First-principles data

formula, space group, case, theory, Seebeck coefficient at 300 K (doping 1e+18 per cm³) [μV/K], Seebeck coefficient at 300 K (doping 1e+19 per cm³) [μV/K], Seebeck coefficient at 300 K (doping 1e+20 per cm³) [μV/K], Seebeck coefficient at 300 K (doping 1e+21 per cm³) [μV/K]
Sr2InTaO6, P21/c, holes, r2SCAN + SOC, 751, 553, 356, 167